At the PET-OMAD-S+D3(BJ) (machine-learned potential) level, Ag2CdSiS4 [Pmn21] shows a formation enthalpy of -0.51 eV per atom.
At the r²SCAN level, K₂RuO₂F [P3̄m1, #164] shows a formation enthalpy of -1.74 eV per atom.
At the PET-OMAD-S (machine-learned potential) level, Ti₄InC₂As [P6̄m2, #187] shows a formation enthalpy of -0.88 eV per atom.
According to r²SCAN, BaCaSeS [P1, #1] has a formation enthalpy of -2.36 eV per atom.
According to rVV10, NbWSe₄ [P2/m, #10] has a formation enthalpy of -0.49 eV per atom.
According to PBEsol+D3(BJ), SrCd₂TeO₆ [R3̄, #148] (remark: doubtful: it includes the strain energy of another functional's geometry) has a formation enthalpy of -1.62 eV per atom.
At the r²SCAN level, CsIrSe2 [P63/mmc] shows a formation enthalpy of -0.73 eV per atom.
According to rSCAN, Hg₃ZnS₂Te₂ [Pmm2, #25] (remark: doubtful: it includes the strain energy of another functional's geometry) has a formation enthalpy of -0.30 eV per atom.
According to HSE, ZrNiCuZn [F4̄3m, #216] (remark: doubtful: it includes the strain energy of another functional's geometry) has a formation enthalpy of -0.28 eV per atom.
At the MACE-MPA-0 (machine-learned potential) level, NiCu2Al3 [Cmmm] shows a formation enthalpy of -0.35 eV per atom.
At the HSE level, V₄InZnC₂ [P6̄m2, #187] shows a formation enthalpy of -0.46 eV per atom.
According to optB88-vdW, SnTe [P3m1] has a formation enthalpy of -0.25 eV per atom. Experiment gives SnTe (Fm-3m) a formation enthalpy of -15.04 kcal/mol.
At the MACE-MPA-0 (machine-learned potential) level, InGa₆P₄Sb₃ [Cm, #8] shows a formation enthalpy of -0.24 eV per atom.
At the optPBE-vdW level, Li₃Nb₂VCo₃Al₃ [Imm2, #44] shows a formation enthalpy of -0.33 eV per atom.
According to optB86b-vdW, In2Al3As2Sb3 [R3m] has a formation enthalpy of -0.18 eV per atom.
At the DFT-LDA level, MgZn5TeSSe4 [Cm] (remark: doubtful: it includes the strain energy of another functional's geometry) shows a formation enthalpy of -0.69 eV per atom.
According to HSE, SnAu₂Sb [Pm, #6] (remark: doubtful: it includes the strain energy of another functional's geometry) has a formation enthalpy of -0.04 eV per atom.
At the HSE level, ordered TaAs₀.₅P₀.₅ [R3m, #160] (remark: doubtful: it includes the strain energy of another functional's geometry) shows a formation enthalpy of -0.56 eV per atom.
According to PET-MAD-S 1.6 (machine-learned potential), In₅AlAs₃P₃ [P3m1, #156] has a formation enthalpy of -0.40 eV per atom.
At the DFT-LDA level, ZrSi [Fm3̄m, #225] (remark: doubtful: it includes the strain energy of another functional's geometry) shows a formation enthalpy of -0.74 eV per atom. In experiments on ZrSi (phase not stated), the formation enthalpy is -154.81 kJ/mol (298 K).
According to GGA-PBEsol, Sr₂SeH₂ [P3̄m1, #164] has a formation enthalpy of -1.15 eV per atom.
According to PET-OMat-S (machine-learned potential), Ta₂NiAl₃ [R3̄m, #166] has a formation enthalpy of -0.46 eV per atom.
At the GGA-PBEsol level, TiWAl [I4mm, #107] shows a formation enthalpy of -0.13 eV per atom.
According to r²SCAN, IrNiGe [P4/nmm, #129] has a formation enthalpy of -0.14 eV per atom.